Computed values

As measured, unstrained Si (Fd-3m) has a smallest direct gap of 3.4 eV (298 K, at Γ). At the r2SCAN level, bct silicon (I4/mmm, no. 139) (uniaxial strain ε = +1.5% along [001]) shows a calculated minimum vertical band gap of 0.328 eV.